Computed values

* C3H9ISn in P21/m: HSE06+D3(BJ) (remark: without LO-TO splitting) highest zone-center phonon frequency 3182 cm-1
* VNi5 in C2/m: MACE-MPA-0 (machine-learned potential) (remark: without LO-TO splitting) highest zone-center phonon frequency 251 cm-1
* CrMnPd6 in P4/mmm: PET-OMat-S (machine-learned potential) (remark: without LO-TO splitting) highest zone-center phonon frequency 211 cm-1
* CGeSn2 in I-42d: SevenNet-0 (machine-learned potential) (remark: without LO-TO splitting) highest zone-center phonon frequency 505 cm-1
* YCuSnS3 in P21/m: DFT (PBEsol) (remark: without LO-TO splitting) highest zone-center phonon frequency 302 cm-1
* C4H4I2ZnN2 in Imma: rVV10 (remark: without LO-TO splitting) highest zone-center phonon frequency 3133 cm-1
* C5Si2TaTi2 in P3m1: hybrid DFT (HSE06) (remark: without LO-TO splitting) highest zone-center phonon frequency 793 cm-1
* PbS6SnSr4 in C2/m: PET-MAD-S 1.6 (machine-learned potential) (remark: without LO-TO splitting) highest zone-center phonon frequency 250 cm-1
* LaMgNi2P2 in P-3m1: SevenNet-l3i5 (machine-learned potential) (remark: without LO-TO splitting) highest zone-center phonon frequency 306 cm-1
* BiCd2PRb2 in P4mm: DFT (PBEsol) (remark: without LO-TO splitting) highest zone-center phonon frequency 210 cm-1
* MgRu4Ga3 in R-3m: PET-OMat-S (machine-learned potential) (remark: without LO-TO splitting) highest zone-center phonon frequency 322 cm-1
* As2CdSn2 in R-3m: PET-MAD-S 1.6 (machine-learned potential) (remark: without LO-TO splitting) highest zone-center phonon frequency 179 cm-1
* C2H2N2S2 in Pbca, at p = 1.5 GPa: HSE06+D3(BJ) (remark: without LO-TO splitting) highest zone-center phonon frequency 3216 cm-1
* AlGa5P4Sb2 in Pmm2: PET-OMat-S (machine-learned potential) (remark: without LO-TO splitting) highest zone-center phonon frequency 397 cm-1
* Li3Se4Ta in I-42m: PET-OMAD-S (machine-learned potential) (remark: without LO-TO splitting) highest zone-center phonon frequency 310 cm-1
* As2CsNa5 in Immm: MACE-MPA-0 (machine-learned potential) (remark: without LO-TO splitting) highest zone-center phonon frequency 246 cm-1